- tetragonal Ba₂AlNbO₆ (barium aluminum niobate) in P4/mmm, #123, with the lattice vectors of Ba₂FeNbO₆: PET-OMat-S (machine-learned potential) bulk modulus B 117 GPa
- trigonal Hf₂MoN₃ in P-3m1, #164: PET-OMAD-S (machine-learned potential) bulk modulus B 272 GPa
- cubic Sn₃N₄ (tritin tetranitride) in I-43d, #220: PBEsol+D3 bulk modulus B 78 GPa; vs lab value: Sn3N4 (γ, spinel, Fd-3m): bulk modulus 149 GPa (equation of state)
- r-boron nitride: LDA bulk modulus B 152 GPa; vs lab value: bulk modulus 33.4 GPa (rhombohedral, energy-dispersive XRD)